LaNd2Co (Pnma) by r2SCAN => atomic volume 29.0 Å^3/atom
Y3GeN (Cmcm) by r2SCAN => atomic volume 21.1 Å^3/atom
Li3ScBr6 (C2) by r2SCAN+rVV10 => atomic volume 24.2 Å^3/atom
La4Pd3Zn (Pmm2) by r2SCAN => atomic volume 26.2 Å^3/atom
AlTeI (Pnnm) by r2SCAN+rVV10 => atomic volume 36.0 Å^3/atom
Cd2Sn2SbAs3 (C2) by r2SCAN+rVV10 => atomic volume 29.5 Å^3/atom
Ba3SnN (P4/mmm) by r2SCAN => atomic volume 34.0 Å^3/atom
HfAu2 (Immm) by r2SCAN => atomic volume 18.4 Å^3/atom
Bi6O8Te (R-3) by HSE06 => atomic volume 22.0 Å^3/atom
CrZr3S8 (R-3m) by r2SCAN+rVV10 => atomic volume 22.0 Å^3/atom
GdNiGa5 (P4/mmm) by r2SCAN => atomic volume 17.4 Å^3/atom
LiCu15Cd8Si8Se24S8 (P1) by r2SCANh => atomic volume 21.6 Å^3/atom
ZnGa2GeN4 (I-42m) by r2SCANh => atomic volume 11.3 Å^3/atom
Cs2Ba2(CO3)3 (I2_13) by r2SCAN => atomic volume 17.4 Å^3/atom
La3Ir2Ga3 (Cmcm) by r2SCAN => atomic volume 23.0 Å^3/atom
RhSb7Te16F48 (P1) by r2SCAN+rVV10 => atomic volume 17.9 Å^3/atom